SOGGA predicts that an Al-on-Ge substitution (Al_Ge) in Ga3PdCa3Ge2 (P31m, trigonal) (sublattice concentration 1/6) has a DOS within ~0.4 eV of EF of 0.380 states/eV per atom.